Computed values

Crystal & Space group & Functional & Hydrostatic bulk modulus [GPa] \\
\hline
Te2SO7 & Pmn21 & r²SCAN+rVV10 & 38.0 \\
W3Fe3N & Fd-3m & DFT (r2SCAN) & 238 \\
Y3InAl & Cmcm & DFT (r2SCAN) & 56.8 \\
BaGa$_{2}$O$_{4}$ (barium gallate) & No. 5 & DFT (r2SCAN) & 45.9 \\
MoRh$_{4}$V$_{3}$ & No. 51 & DFT (r2SCAN) & 235 \\
Al$_{3}$NiV$_{12}$ & No. 47 & DFT (r2SCAN) & 166 \\
Ba$_{3}$Bi$_{2}$S$_{4}$Te$_{2}$ & No. 166 & r²SCAN+rVV10 & 35.7 \\
InMg$_{5}$Sc$_{4}$ & No. 12 & DFT (r2SCAN) & 52.6 \\
P$_{3}$Tc & No. 62 & DFT (r2SCAN) & 166 \\
Ba$_{4}$C$_{3}$Cs$_{3}$F$_{5}$O$_{9}$ & No. 186 & DFT (r2SCAN) & 42.2 \\
HoOCl & P4/nmm & DFT (r2SCAN) & 69.0 \\
As$_{2}$Ba & No. 7 & r²SCAN+rVV10 & 37.7 \\